Calculated properties

We ran r²SCAN on VNi2P2 in R-3m and found that its ΔH_f is -0.45 eV/atom.
When Cu1 Ho1 Sb2 in P4/nmm is calculated with r²SCAN+rVV10, the max. eigenvalue of the ω_p tensor is 6.11 eV and the ħω_p,max − ħω_p,min is 3.40 eV.
We ran r²SCAN+rVV10 on B1 Ge1 Li1 O4 in I-4 and found that its mass per unit volume is 3.71 g/cm3, its ΔE vs. competing phases is 5 meV per atom and its cohesive energy is 5.64 eV/atom.
We ran r²SCAN on Cs2 Na1 O8 Ta1 in I-42m (remark: without LO-TO splitting) and found that its maximum zone-center phonon frequency (no LO-TO splitting) is 896 cm^-1.